DFT results

vdW-DF3-opt1 gives Hf substituting for Ti (3-fold site) in Ti2W2C3 (R3m) (1 in 8) (remark: doubtful: it includes the strain energy of another functional's geometry) a substitution energy E_sub of 0.2 eV.

r2SCAN gives the neutral yttrium vacancy (VY) (next to 12 Fe, 3 Nb and 1 Y) in Fe8NbY3 (No. 8) (36-atom cell) a DOS within ~0.4 eV of EF of 0.793 states/eV per atom, a spin polarization near the Fermi level of -52.21 %, a net magnetic moment of the simulation cell (spin only) of 43.68 Bohr magnetons and a maximum local spin moment of 2.655 Bohr magnetons.

r2SCAN+rVV10 gives neutral antisite nickel on the silver sublattice (NiAg) (site 7 of 8) in In5Ag8Ni (No. 6) (28-atom cell, from the pure elements) an energy of formation of 0.4 eV.

r2SCAN gives the AgCsTeS3 (001) surface (No. 14) (8.2 Å film) a valence band maximum below the vacuum level of 5.2 eV.

vdW-DF3-opt2 predicts that the (100) surface of B19 MoRh (Pmma) (13.1 Å film) has a DOS within ~0.2 eV of EF of 0.829 states/eV per atom.

PBEsol predicts that a manganese substitutional on iron (MnFe) in Fe2MgBa3O9 (No. 164) (1 in 6) has a calculated maximum gap around the Fermi energy of 0.594 eV and a calculated E_gap (HOMO-LUMO) of 0.000 eV.

r2SCAN predicts that Au10VNb (No. 12) (remark: not the ground state) has a K0 of 148 GPa.

mBEEF predicts that the neutral palladium vacancy (VPd) (site 2 of 2) in Pd2F5 (No. 2) (28-atom cell) has a DOS within ~0.4 eV of EF of 0.340 states/eV per atom.

PBEsol predicts that the (110) surface of antifluorite Mg2Ge (Fm-3m) (6.7 Å film) has a workfunction of 4.1 eV.

MS-PBEl gives Os substituting for Ru in TiRuFeAl (F-43m) (1 in 8) (remark: doubtful: the cells may be in different spin or electronic states, so their differences needn't come from the stated change) a DOS within ~0.4 eV of EF of 0.601 states/eV per atom, a spin polarization near the Fermi level of -52.26 %, a net magnetic moment of the simulation cell (spin only) of 7.149 Bohr magnetons and a maximum local spin moment of 1.203 Bohr magnetons.

r2SCAN+rVV10 gives a hydrogen substitutional on oxygen (HO) (6-fold site) in hexagonal Y2O3 (No. 164) (5.56% H) (remark: doubtful) a net magnetic moment of the simulation cell (spin only) of 0.000 Bohr magnetons and a maximum local spin moment of 0.000 Bohr magnetons.

LAK gives Rh substituting for Si in Fe5Si3 (P63/mcm) (16.7% Rh) a DOS within ~0.4 eV of EF of 0.553 states/eV per atom, a spin polarization near the Fermi level of -51.65 %, a net magnetic moment of the simulation cell (spin only) of 25.35 Bohr magnetons and a maximum local spin moment of 3.011 Bohr magnetons.

HSE06+D3(BJ) predicts that a 2D form of CoMn2O6 (No. 162) (2 layers) has a maximum local spin moment of 2.807 Bohr magnetons.

vdW-DF-C09 predicts that Pb2CdSe3 (P-3m1) (remark: doubtful: it includes the strain energy of another functional's geometry) has a formation enthalpy of -0.6 eV/atom.

r2SCAN+D4 gives a 2D form of In2BiSbTe6 (No. 6) (2 layers) (remark: doubtful) a valence band maximum below the vacuum level of 4.8 eV.

PBEsol gives the neutral iridium vacancy (Vac_Ir) in IrV7 (No. 139) (32-atom cell, V-rich) an energy of formation of 3.1 eV.

PBEsol predicts that a (110) film of TaMn (about 13 Å thick, with Ru for the outermost Mn) has a DOS within ~0.2 eV of EF of 0.549 states/eV per atom.

PBEsol predicts that NbGaO4 (No. 109) has a formation enthalpy of -2.3 eV/atom.

HSE06 predicts that a nickel substitutional on iron (NiFe) in Fe2CaBa3O9 (No. 164) (1 in 6) has a calculated maximum gap around the Fermi energy of 1.308 eV, a calculated E_gap (HOMO-LUMO) of 0.229 eV, a net magnetic moment of the simulation cell (spin only) of 4 Bohr magnetons and a maximum local spin moment of 2.733 Bohr magnetons.

HSE06 gives Te substituting for Ca in CaWO4 (I41/a) (1 in 8) a calculated maximum gap around the Fermi energy of 2.845 eV and a calculated E_gap (HOMO-LUMO) of 1.877 eV.

HSE06 gives Tl substituting for Mg in Mg2Pt (I4/mcm) (1 in 16) a substitution energy E_sub of 0.9 eV.

r2SCAN+D3(BJ)+SOC gives the Bi2Hg (10-10) surface (No. 164) (3.9 Å film) (remark: doubtful) a workfunction of 4.0 eV.

B3PW91 gives ZnCaBaP2 (No. 36) a calculated maximum gap around the Fermi energy of 1.724 eV and a calculated E_gap (HOMO-LUMO) of 1.724 eV.

r2SCAN+D3(BJ) predicts that a neutral O vacancy (5-fold site) in Fr2TlTaO4 (Imm2) (32-atom cell, from the pure elements) has an energy of formation of 5.5 eV.